Computed values

monoclinic HfO2(001) hydroxylated to 7.6 bridged OH groups/nm², surface Hf atom (bonded to 6 O; 1.2 Å below the surface's top heavy atom; one of 4 alike)
functional: PBEsol ΔSCF on r2SCAN+rVV10 geometries
remark: its lab check passed, but had no case like this; its calibration, in a metal, may not carry over; less sure for a transition metal in a compound
binding energy E_b of the hafnium 4f7/2 level with respect to the vacuum level on a scale anchored to one measured peak: 21.02 eV

Si(100)(2×1) with 0.5 ML OH and 0.5 ML H paired on each dimer, with OH confined to one side of the row, Hf atom (in Cl3Hf; bonded to 3 Cl, and to 2 O of the surface) of the adsorbed product of the step O-H* + HfCl4 → O-HfCl3* + HCl, coverage = 0.85/nm2
functional: HSE06 ΔSCF on r2SCAN+rVV10 geometries
remark: its lab check passed, but had no case like this; its calibration, in a metal, may not carry over; the product may have lower forms; less sure, as electrons probably drifted into a level that the hole pulls down; less sure for a transition metal in a compound
Hf 4f7/2 binding energy (referenced to the vacuum level of the adsorbate-free surface, calibrated to one measured line): 21.62 eV

(101) surface of α-cristobalite SiO2 bearing 2.4 trimethylsiloxy and 2.4 OH groups per square nanometer, Hf atom (bonded to 4 Br, and to O of the surface) of intact adsorbed HfBr4, coverage = 0.61/nm2
functional: PBEsol ΔSCF on r2SCAN+rVV10 geometries
remark: its lab check passed, but had no case like this; one of several forms of this termination; its calibration, in a metal, may not carry over; less sure for a transition metal in a compound
Hf 4f7/2 binding energy (referenced to the vacuum level of the adsorbate-free surface, calibrated to one measured line): 22.01 eV